Simulation summary

DFT (PBEsol) run on (010)-oriented Ge₅STe₄ surface [Cm], 4.1 Å film finished: conduction band minimum below the vacuum level = 3.94 eV
DFT (PBE) run on low quartz (SiO₂), (0001)-oriented surface, 9.1 Å film finished: conduction band minimum below the vacuum level = 4.73 eV [lab value: SiO2 (amorphous): electron affinity = 0.9 eV (298 K)]
vdW-DF-cx run on (100)-oriented tetragonal HfO₂ surface, 8.9 Å film finished: conduction band minimum below the vacuum level = 1.75 eV [lab value: HfO2 (phase not stated): electron affinity = 2.7 eV]
PBE+D4 run on Sb₂Se₃ [Pnma], free-standing 2D crystal, 1 layer finished: conduction band minimum below the vacuum level = 4.34 eV [lab value: Sb2Se3 (Pnma): electron affinity = 4.15 eV]
DFT (PBEsol) run on Ge₂SSe, free-standing 2D crystal (remark: doubtful: the k-points may have missed a band edge, or a crossing of bands) finished: conduction band minimum below the vacuum level = 3.33 eV
hybrid DFT (HSE06) run on Y3Sc2InN6, (010) film, about 7 Å thick ({110} on the underlying tetragonal axes), with Al for the outermost Y (remark: doubtful: the step to a band edge, which was taken from another method's bands, may not hold here) finished: conduction band minimum below the vacuum level = 4.27 eV
DFT (PBE) run on (11-20)-oriented SnPb₄Se₄Te surface [R3m], 6.5 Å film finished: conduction band minimum below the vacuum level = 3.97 eV
PBE+D3 run on rutile GeO2 [P42/mnm], (001) surface, 4.4 Å film finished: conduction band minimum below the vacuum level = 6.34 eV